First-principles data

[rev-vdW-DF2] In₄N₂PBi (space group P3m1, No. 156) (remark: doubtful: it includes the strain energy of another functional's geometry): formation energy = 0.13 eV per atom
[PET-MAD-S 1.6 (machine-learned potential)] AgHg2LuSe2S2 (space group Cm): formation energy = -0.73 eV per atom
[PET-MAD-S 1.6+D3(BJ) (machine-learned potential)] SrMgZn₂F₈ (space group Cmmm, No. 65): formation energy = -3.28 eV per atom
[WC] Sb₃Ga₂N₄As (space group R3m, No. 160) (remark: doubtful: it relaxed to a cell whose proportions differ from the given one's by over 8%): formation energy = 0.21 eV per atom
[PET-OMAD-S (machine-learned potential)] ordered In₀.₆Ga₀.₂Al₀.₂Sb (space group R3m, No. 160): formation energy = -0.08 eV per atom
[optB88-vdW] Ag₅PdSn₂ (space group I4/mmm, No. 139) (remark: doubtful: it includes the strain energy of another functional's geometry): formation energy = -0.03 eV per atom
[rVV10] TiVB₄ (space group P6/mmm, No. 191): formation energy = -0.83 eV per atom
[DFT-HSE06] InAl5P4As2 (space group P3m1): formation energy = -0.61 eV per atom
[DFT-PBEsol] Mg5S2Se2Te (space group R3m): formation energy = -1.19 eV per atom
[DFT-PBEsol] TaWGe (space group P4/nmm, No. 129): formation energy = -0.07 eV per atom
[DFT-HSE06] NaIr₂ (space group Fd3̄m, No. 227): formation energy = 0.37 eV per atom
[DFT-HSE06] TiZrCGe (space group P-6m2): formation energy = -0.90 eV per atom
[DFT-PBEsol] Al2NP (space group Pmn21): formation energy = -0.78 eV per atom
[DFT-HSE06] Cd₃S₂Se (space group R3m, No. 160): formation energy = -0.77 eV per atom
[DFT-r2SCAN] Na₂InI₃ (space group Immm, No. 71): formation energy = -1.26 eV per atom
[r2SCAN+rVV10] Zn₇S₄Te₃ (space group R3m, No. 160) (remark: doubtful: it includes the strain energy of another functional's geometry): formation energy = -0.74 eV per atom
[DFT-r2SCAN] Ta2WVC4 (space group Pmm2): formation energy = -0.22 eV per atom
[DFT-PBEsol] Al3BN2Sb2 (space group Cm): formation energy = -0.26 eV per atom
[DFT (LDA)] TaPt₂Se₂S₃Te (space group Cm, No. 8) (remark: doubtful: it includes the strain energy of another functional's geometry): formation energy = -0.55 eV per atom
[r2SCAN+rVV10] SrCa₃Rh (space group Pm3̄m, No. 221): formation energy = -0.17 eV per atom
[DFT-r2SCAN] Cu2Al2S3Te (space group C2): formation energy = -0.81 eV per atom
[MACE-MPA-0 (machine-learned potential)] Ta₅VC₃ (space group P3m1, No. 156): formation energy = -0.61 eV per atom
[DFT-HSE06] ordered Sn₀.₅Ge₀.₂₅Si₀.₂₅ (space group Cm, No. 8) (remark: doubtful: it includes the strain energy of another functional's geometry): formation energy = 0.30 eV per atom
[r2SCAN+D3(BJ)+SOC] Ti₂TaRe₃ (space group P3m1, No. 156): formation energy = -0.37 eV per atom